DFT results

monoclinic (P21/c) Hf0.5Zr0.5O2 with Sr on 3.12% of the cation sites and compensating vacancies on 1.56% of the O sites, clamped to the polar phase's (001) plane at -1% biaxial strain, in its own lowest orientation, one quasi-random Zr16Hf15SrO63 cell | r2SCAN+rVV10 (remark: not checked against measurements) | pseudocubic lattice parameter, shortest axis 4.996 Å | intermediate pseudocubic lattice parameter 5.209 Å | length of the longest pseudocubic cell edge 5.317 Å
tetragonal (P42/nmc) Hf0.25Zr0.75O2 with Ca on 3.12% of the cation sites and compensating vacancies on 1.56% of the O sites, stress-free, one quasi-random Zr24Hf7CaO63 cell | LDA (remark: not checked against measurements) | pseudocubic lattice parameter, shortest axis 5.033 Å | intermediate pseudocubic lattice parameter 5.034 Å | length of the longest pseudocubic cell edge 5.101 Å
tetragonal (P42/nmc) HfO2 with Nd on 6.25% of the cation sites and compensating vacancies on 1.56% of the O sites, clamped to the polar phase's (111) plane at 0% biaxial strain, in its own lowest orientation, one quasi-random Hf30Nd2O63 cell | LDA (remark: not checked against measurements; the tetragonal cell is distorted, and is tetragonal only on average) | pseudocubic lattice parameter, shortest axis 5.057 Å | intermediate pseudocubic lattice parameter 5.058 Å | length of the longest pseudocubic cell edge 5.105 Å
nonpolar Pbcn phase of HfO2 with 3.12% cation-site Nb and 1.56% anion-site N substitution, stress-free, one quasi-random Hf31NbO63N cell | PBEsol (remark: not checked against measurements) | pseudocubic lattice parameter, shortest axis 4.901 Å | intermediate pseudocubic lattice parameter 5.195 Å | length of the longest pseudocubic cell edge 5.716 Å
monoclinic ZrO2, space group P21/c, with La on 12.5% and Nb on 12.5% of cation sites, stress-free, one quasi-random Zr24La4Nb4O64 cell | r2SCAN (remark: not checked against measurements) | pseudocubic lattice parameter, shortest axis 5.214 Å | intermediate pseudocubic lattice parameter 5.236 Å | length of the longest pseudocubic cell edge 5.443 Å
La+Ta co-substituted ZrO2 with the tetragonal P42/nmc structure (cation-site fractions: 6.25% La, 6.25% Ta), clamped to the polar phase's (001) plane at +2% biaxial strain, in its own lowest orientation, one quasi-random Zr28La2Ta2O64 cell | r2SCAN+rVV10 (remark: not checked against measurements; the tetragonal cell is distorted, and is tetragonal only on average) | pseudocubic lattice parameter, shortest axis 5.073 Å | intermediate pseudocubic lattice parameter 5.199 Å | length of the longest pseudocubic cell edge 5.396 Å
monoclinic (P21/c) ZrO2 with La on 6.25% and Y on 6.25% of cation sites and compensating vacancies on 3.12% of O sites, stress-free, one quasi-random Zr28La2Y2O62 cell | LDA (remark: not checked against measurements) | pseudocubic lattice parameter, shortest axis 5.133 Å | intermediate pseudocubic lattice parameter 5.206 Å | length of the longest pseudocubic cell edge 5.263 Å
tetragonal (P42/nmc) ZrO2 with Sr on 3.12% of the cation sites and compensating vacancies on 1.56% of the O sites, stress-free, one quasi-random Zr31SrO63 cell | PBEsol (remark: not checked against measurements) | pseudocubic lattice parameter, shortest axis 5.087 Å | intermediate pseudocubic lattice parameter 5.088 Å | length of the longest pseudocubic cell edge 5.180 Å
non-polar orthorhombic (Pbcn) HfO2 with Nb on 12.5% of the cation sites and N on 6.25% of the anion sites, stress-free, one quasi-random Hf28Nb4O60N4 cell | r2SCAN (remark: not checked against measurements) | pseudocubic lattice parameter, shortest axis 4.892 Å | intermediate pseudocubic lattice parameter 5.201 Å | length of the longest pseudocubic cell edge 5.741 Å
tetragonal P42/nmc HfO2, clamped to the polar phase's (001) plane at +1% biaxial strain, in its own lowest orientation | r2SCAN+rVV10 (remark: not checked against measurements) | pseudocubic lattice parameter, shortest axis 5.025 Å | intermediate pseudocubic lattice parameter 5.069 Å | length of the longest pseudocubic cell edge 5.283 Å
vacancy-compensated Ga-doped ZrO2 (monoclinic, P21/c) with 12.5% Ga on cation sites and 3.12% vacancies on O sites, stress-free, one quasi-random Zr28Ga4O62 cell | r2SCAN+rVV10 (remark: not checked against measurements) | pseudocubic lattice parameter, shortest axis 5.075 Å | intermediate pseudocubic lattice parameter 5.201 Å | length of the longest pseudocubic cell edge 5.244 Å
tetragonal (P42/nmc) HfO2 with Sc on 6.25% of the cation sites and F on 3.12% of the anion sites, stress-free, one quasi-random Hf30Sc2O62F2 cell | r2SCAN+rVV10 (remark: not checked against measurements) | pseudocubic lattice parameter, shortest axis 5.052 Å | intermediate pseudocubic lattice parameter 5.055 Å | length of the longest pseudocubic cell edge 5.181 Å